First-principles data

formula, symmetry, system, method, remark, result
CoCuIn, No. 63, "Fe_Co center, substituted fraction x = 1/8", N12, -, density of states within about 0.4 eV of the Fermi energy 0.792 states/eV per atom; electron spin polarization in an energy window around EF -2.51 %; M_tot per cell 0.878 μB; largest local spin magnetic moment μ_spin 2.255 μB
Hf3NbS8, No. 164, "neutral Vac_S center (site 2 of 4), 36-atom supercell", rVV10, -, density of states within about 0.4 eV of the Fermi energy 0.232 states/eV per atom
delta-Pd2Al3, -, "In_Pd center, substituted fraction x = 1/18", LDA, -, density of states within about 0.4 eV of the Fermi energy 0.225 states/eV per atom
Ca2RhIr3Sn4, No. 21, -, HSE12s, -, density of states within about 0.4 eV of the Fermi energy 0.395 states/eV per atom
Ca2LaAl9, No. 166, "Sr_La center, substituted fraction x = 1/4", HSEsol, -, density of states within about 0.4 eV of the Fermi energy 0.364 states/eV per atom
YSc2S3, No. 164, "neutral Vac_Y center, 24-atom supercell", r2SCAN, -, density of states within about 0.4 eV of the Fermi energy 0.436 states/eV per atom
ordered Hf0.5Zr0.5Zn2, No. 216, "neutral Vac_Zr center, 24-atom supercell", mBEEF, -, density of states within about 0.4 eV of the Fermi energy 0.745 states/eV per atom
Ta6TiC7, No. 166, "Mo_Ta center (site 3 of 3), doped with 16.7% molybdenum", HSE06, -, density of states within about 0.4 eV of the Fermi energy 0.277 states/eV per atom
Zr4AlAs, No. 124, -, HSE06, -, density of states within about 0.4 eV of the Fermi energy 0.496 states/eV per atom
Ru7Co, P-6m2, -, EV93, -, density of states within about 0.4 eV of the Fermi energy 0.896 states/eV per atom; electron spin polarization in an energy window around EF -3.67 %; largest local spin magnetic moment μ_spin 1.390 μB
CaRu2C2, I4/mmm, "neutral Ca vacancy, 25-atom cell", HSE06, -, density of states within about 0.4 eV of the Fermi energy 0.303 states/eV per atom
CaFe2SiP, No. 107, -, r2SCAN, -, density of states within about 0.4 eV of the Fermi energy 0.712 states/eV per atom
Ni4Ag3In3, No. 164, "neutral C_i center, 30-atom supercell", LDA, -, density of states within about 0.4 eV of the Fermi energy 0.544 states/eV per atom
A15 Mo3Si, No. 223, "Gd_Mo center, substituted fraction x = 1/24", r2SCAN, -, density of states within about 0.4 eV of the Fermi energy 0.468 states/eV per atom; electron spin polarization in an energy window around EF -1.51 %; M_tot per cell 6.917 μB; largest local spin magnetic moment μ_spin 6.964 μB
BaOsFeO6, P312, "neutral O interstitial, 27-atom cell", PBEsol, doubtful, density of states within about 0.4 eV of the Fermi energy 0.472 states/eV per atom; electron spin polarization in an energy window around EF -37.23 %; M_tot per cell 0.558 μB; largest local spin magnetic moment μ_spin 1.273 μB
Nb5Mn, No. 123, "neutral Vac_Mn center, 24-atom supercell", r2SCAN+SOC, -, density of states within about 0.4 eV of the Fermi energy 1.048 states/eV per atom
V3Mo2Pd, P4/mmm, "neutral Mo-on-V antisite (next to 4 Mo, 4 Pd and 6 V), 24-atom cell", PBEsol, -, density of states within about 0.4 eV of the Fermi energy 0.955 states/eV per atom
L12 Pt3Ag, -, -, optB88-vdW, -, density of states within about 0.4 eV of the Fermi energy 0.878 states/eV per atom
Ti4Co7Ge6, No. 229, -, r2SCAN-L, -, density of states within about 0.4 eV of the Fermi energy 0.785 states/eV per atom
Mg14NiSn, Amm2, -, TPSS, -, density of states within about 0.4 eV of the Fermi energy 0.403 states/eV per atom
Zr10Mo10B2C13, P1, far pair, LDA, -, density of states within about 0.4 eV of the Fermi energy 0.454 states/eV per atom
CrAl, P4/nmm, "neutral H interstitial, 32-atom cell", HSE06, -, density of states within about 0.4 eV of the Fermi energy 0.302 states/eV per atom
Mg6La2Si3, P31m, -, r2SCAN, -, density of states within about 0.4 eV of the Fermi energy 0.192 states/eV per atom
TaMo3CN3, P3m1, "Si substituting for C, 1 in 4", PBEsol, "doubtful: the average over energy may be far from the value at the Fermi level itself, and can even change the other way", density of states within about 0.4 eV of the Fermi energy 0.333 states/eV per atom